With GGA-PBEsol, we obtain for Cr$_2$Rh$_5$ (space group C2/c, #15) a frequency of the lowest Γ-point optical mode (negative values denote imaginary frequencies) of 122.7 cm^-1.